Simulation summary

crystal; space group; system; functional; remark; result
amorphous In-Ga oxide (In:Ga = 1:5); -; "O atom (bonded to 4 Ga; 2.68 Å from the defect) at an O vacancy (charge 0; the missing O was bonded to 1 In and 2 Ga; nearest metals Ga at 1.4 Å, In at 2.0 Å, Ga at 2.7 Å, Ga at 2.9 Å and Ga at 3.3 Å)"; r2SCAN; "not checked against measurements; a learned potential made the glass; with the core hole its sign may differ"; "initial-state O 1s binding energy relative to the average for oxygen in the defect-free film 0.15 eV; initial-state oxygen 1s core-electron binding energy minus that of the same atom without the defect 0.12 eV"
bilayer of GaSe-type GaInS2 (S-In-Ga-S from the bottom) on HfSe2 in AbC AccA stacking; -; sites lettered from the bottom, anions in capitals, strained to a common lattice; r²SCAN+rVV10; not checked against measurements; "d_int (distance between the layers' facing atomic planes) 3.107 angstrom; electrostatic potential jump from the vacuum below to the vacuum above 369.3 mV; rigid-layer shear (C) mode frequency 14.3 cm-1; LB mode frequency (rigid-layer approximation) 28.0 cm-1; bottom-to-top interlayer electron transfer Δn 0.59 ×10¹² cm⁻²"
amorphous gallium-zinc oxide (1:2 Ga:Zn); -; "O atom (bonded to 1 Ga and 2 Zn; 2.71 Å from the defect) at an O vacancy holding one H (charge +1; as H on metal; the missing O was bonded to 1 Ga and 3 Zn; nearest metals Ga at 1.7 Å, Zn at 2.2 Å, Zn at 2.3 Å, Zn at 2.6 Å and Zn at 3.4 Å)"; r2SCAN; "not checked against measurements; a learned potential made the glass; without the cell's charged background, about 0.2 eV higher per unit of positive charge; with the core hole its sign may differ"; "initial-state O 1s binding energy relative to the average for oxygen in the defect-free film -0.17 eV; initial-state oxygen 1s core-electron binding energy minus that of the same atom without the defect 0.25 eV"
the reaction SiCl3CH3* → SiCl2CH3* + Cl* on Mo/Si-terminated tetragonal MoSi2(110); -; -; r²SCAN+rVV10//rev-vdW-DF2; not checked against measurements; reaction energy for separately adsorbed reactants and products -0.31 eV
Si₂N₂O/Si(001); -; "N atom (bonded to 2 Si at 1.66 to 1.69 Å with an angle of 138°; 3.5 Å from the defect's centre; 0.3 Å into the Si from the interface) at an N vacancy (charge -1; 3.2 Å into the amorphous Si2N2O from the interface) in a stack"; HSE06 ΔSCF; "atoms' shifts narrowly missed their lab check; one small model of the interface"; N 1s core-level shift (CLS) referenced to the same atom in the defect-free cell -2.54 eV
a-Ta₂O₅ functionalized with OH at 4.7 groups/nm²; -; "C atom (in C8H19N2Ta; bonded to 3 H and C; one of 5 alike) of the adsorbed product of the step O-H* + O-Ta(NtBu)(NEt2)2* → (O)2Ta(NtBu)(NEt2)* + HNEt2 (earlier: Ta(NtBu)(NEt2)3 binds at O-H and loses NEt2 as HNEt2), coverage 0.79 per nm²"; HSE06 ΔSCF on r²SCAN+rVV10 geometries; "its lab check passed, but had no case like this; one small patch, and a learned potential made the glass; the surface is metastable, as it has a lower form; the product may have lower forms"; BE(C 1s) relative to E_vac of the surface prior to adsorption (single-line experimental calibration) 289.11 eV
amorphous indium gallium zinc oxide with an atomic ratio of In:Ga:Zn = 3:1:1; -; "O atom (bonded to 2 In and 1 Ga; 3.71 Å from the defect) at an O vacancy (charge 0; the missing O was bonded to 2 In and 1 Ga; nearest metals In at 1.6 Å, Ga at 1.7 Å, In at 2.2 Å, In at 3.1 Å and Zn at 3.5 Å)"; r2SCAN; "such values missed their lab check; a learned potential made the glass"; "¹⁷O quadrupolar coupling constant C_Q 5.04 MHz; η (EFG) 0.62"
clean bixbyite In₂O₃(111) surface; -; Cl atom (bonded to 2 In of the surface) of reacted HfCl4 (split into Cl3Hf (on In and O) and Cl (on In)), coverage 0.56 per nm²; PBEsol ΔSCF on r²SCAN+rVV10 geometries; "its lab check passed, but had no case like this; other products may be lower"; BE(Cl 2p3/2) relative to E_vac of the surface prior to adsorption (single-line experimental calibration) 203.37 eV
amorphous gallium-zinc oxide (1:1 Ga:Zn); -; "Zn atom (neighbours O at 1.85, 1.92 and 1.95 Å; nearest metal Ga at 2.64 Å; 2.34 Å from the defect) at an O vacancy (charge +2; the missing O was bonded to 1 Ga and 3 Zn; nearest metals Ga at 2.1 Å, Zn at 2.2 Å, Zn at 2.3 Å, Zn at 2.4 Å and Zn at 3.7 Å)"; LAK ΔSCF on r²SCAN geometries; "not checked against measurements; a learned potential made the glass; without the cell's charged background, about 0.2 eV higher per unit of positive charge"; core-electron binding energy shift ΔCEBE of Zn 2p from the Zn mean in the defect-free film 1.31 eV
α-Al₂O₃; R-3c; Ni interstitial defect, charge -1, spin 1/2, about C1 symmetry, nucleus: O with 3 Al at 1.81 to 1.94 Å and 1 Ni at 1.98 Å, 1.98 Å from the atom with the most spin; r²SCAN on HSE06 geometries; "this charge is never the stable one; in a test radical the isotropic part was over 25% off the all-electron value"; "Fermi contact hyperfine coupling a_iso of ¹⁷O -117 MHz; ¹⁷O anisotropic HFCC A_aniso (A∥ = A_iso + 2A_aniso) -10.8 MHz"
ZrO₂:La,Cl (antipolar Pbca, La = 3.12% of cations, Cl = 1.56% of anions); -; stress-free, one quasi-random Zr31LaO63Cl cell; r²SCAN+rVV10; -; "effective coordination number of La 7.0; average bond length of La 2.408 angstrom; effective coordination number of Zr 6.7; average bond length of Zr 2.153 angstrom; effective coordination number of O 3.4; average bond length of O 2.153 angstrom"
oxygen vacancy near the SiO₂/Si(110) interface; -; 3.4 Å into the amorphous SiO2 from interface 2, at a site bonded to 2 Si; TASK; "one site in one model; the carrier is trapped on other atoms nearby; its rebonding leaves an atom further out short of a bond; the same calculation in HSE06 missed its lab check"; effective U for charge state +1 -1.54 eV
amorphous In-Ga-Zn oxide (In:Ga:Zn = 1:1:2); -; "O atom (bonded to 1 In, 1 Ga and 2 Zn; 2.75 Å from the defect) at an O vacancy holding one H (charge -1; as H on metal; the missing O was bonded to 2 In and 2 Zn; nearest metals Zn at 1.9 Å, In at 2.1 Å, Zn at 2.7 Å, In at 3.0 Å and Ga at 3.2 Å)"; r2SCAN; "such values missed their lab check; a learned potential made the glass; metals trap two of the electrons, and in HSE06 such forms are almost never as stable as charge +1"; "¹⁷O quadrupolar coupling constant C_Q -1.23 MHz; η (EFG) 0.45"
vacant Si site with added H near the interface between amorphous SiO₂ and the amorphous InGaZnO₄ beneath it; -; 1.8 Å into the amorphous SiO2 from interface 1; HSE06; "one site in one model; a metastable level; the passivant doesn't stay bonded at the defect; includes a wider rearrangement of the stack; its depth differs with its charge; a broken-symmetry spin state; this method missed its lab check"; (+3/+2) charge transition level above the a-InGaZnO₄ VBM 0.67 eV
m-O₂Zr; -; In-on-Zr substitution, charge +1, spin 1, about C1 symmetry, nucleus: In with 6 O at 2.08 to 2.34 Å, part of the defect, 2.21 Å from the atom with the most spin; HSE06; "a lower, rearranged state exists; the isotropic part lacks core polarization"; "¹¹⁵In hyperfine A-tensor eigenvalue with the smallest absolute value -99.2 MHz; indium-115 hyperfine tensor eigenvalue with the second-largest absolute value -103 MHz; principal ¹¹⁵In hyperfine coupling constant of largest magnitude -105 MHz"
4H-CSi; -; P-on-C substitution paired with a C vacancy, on the hexagonal site of C and the quasi-cubic site of C, net spin 0 μB at charge +1 and 1 μB at charge 0; HISS; "one charge is never the lowest (negative U); such values missed their lab check"; "emission linewidth at 0 K for electron capture by the +1 charge state 0.36 eV; luminescence band width at 0 K for capture of a hole by the defect with charge 0 0.42 eV"